According to LDA, Hg$_{2}$Mg$_{2}$Se$_{3}$Te (P$\bar{4}$m2, #115) (+1.6% biaxial strain in the (100) plane) (remark: doubtful: differences from other cells or methods may come from unequal k-meshes, smearings or other settings; without LO-TO splitting) has a highest-frequency Γ mode without LO–TO splitting of 290 1/cm.